Formula & Case & Functional & Remark & ¹⁷O quadrupole coupling constant (C_Q) [MHz] \\
\hline
am-InGaZnO$_4$ & O atom (bonded to 2 In and 1 Ga; 3.59 Å from the defect) at interstitial H (charge -1; as a hydroxyl; nearest metals Zn at 2.3 Å, Zn at 2.5 Å, Ga at 2.6 Å, Zn at 2.6 Å and Ga at 2.7 Å) & HSE06 on r2SCAN geometries & such values missed their lab check; a learned potential made the glass; metals trap two of the electrons, and in HSE06 such forms are almost never as stable as charge +1 & 5.37 \\